DFT results

gaseous IF4⁻, singlet, anion of: iodine tetrafluoride by ωB97X-D3(BJ) -> I–F distance (center to ligand) 2.017 angstrom, minimum bond angle θ(F–I–F) 90 degrees, max. bond angle F-I-F 180 degrees
gaseous IF6, name: iodine hexafluoride by ωB97X-D3(BJ) -> I–F distance (center to ligand) 1.888 angstrom, minimum bond angle θ(F–I–F) 90 degrees, max. bond angle F-I-F 180 degrees